Computed values

amorphous InGaZnO4 with a low mass density of 4.75 g cm⁻³, Zn atom (neighbours O at 1.93, 1.94 and 2.02 Å; H at 1.78 and 1.80 Å; nearest metal Zn at 2.83 Å; 1.78 Å from the defect) at an O vacancy holding two H (charge +1; as two H on metals; the missing O was bonded to 1 In and 3 Zn; nearest metals Zn at 1.8 Å, In at 2.0 Å, Zn at 2.1 Å, Zn at 3.0 Å and Zn at 3.1 Å) / HSE06 on r²SCAN geometries (remark: a learned potential made the glass; the structure isn't a minimum in HSE06; this form is never the stable one in HSE06) / s-channel spin population in the atom's projector augmented-wave sphere: -0.010 electrons / p-electron spin moment of the atom within its PAW sphere: 0.001 electrons / local d spin magnetization in the PAW sphere: 0.065 electrons